Calculations on an unsupported (001) nanosheet comprising 6 cationic layers of orthorhombic Pca21-ZrO2 (polar axis c, 1×2 cell, with 2 × (OH⁻ added on the positive face and H⁺ added on the negative face), doped with 1 Ba for Zr and 1 O vacancy per 53 Å² cell, dopants in the middle layers) with r²SCAN+rVV10 (remark: not checked against measurements) yield an E_sol(Ba) per Ba, rocksalt BaO absorbed, monoclinic ZrO2 expelled of 0.462 eV per Ba.